{"formula": "CsK2Cu3C6", "sg": "C2/m, no. 12", "xc": "DFT (PBEsol)", "electron effective mass [m_e]": 0.48}
{"formula": "BeHg3STe3", "sg": "Pmm2, no. 25", "xc": "LAK", "remark": "doubtful: it includes the strain energy of another functional's geometry", "formation energy [eV/atom]": -0.06}